First-principles data

CaNiGe2O6 (space group P21/c, #14) by r²SCAN+U → spacing between the uppermost valence band and the next one of like spin 0.19 eV
Li4RuIrO6 (space group C2) by r²SCAN → spacing between the uppermost valence band and the next one of like spin 0.06 eV
CoMnB2O5 (space group P-1) by r²SCAN+U → spacing between the uppermost valence band and the next one of like spin 0.02 eV
ScMoO2 (space group C2/c, #15) by r²SCAN+U → spacing between the uppermost valence band and the next one of like spin 0.44 eV
Cu6ZnFe2Sn3S12 (space group I-4, #82) by r²SCAN → spacing between the uppermost valence band and the next one of like spin 0.00 eV
LiFeI4 (space group P-42c, #112) by r²SCAN+U+rVV10 → spacing between the uppermost valence band and the next one of like spin 0.12 eV
LiCrW2O8 (space group C2/c, #15) by r²SCAN+U → spacing between the uppermost valence band and the next one of like spin 0.14 eV
FrCmTe2 (space group R-3m, #166) by r²SCAN+rVV10 → spacing between the uppermost valence band and the next one of like spin 0.00 eV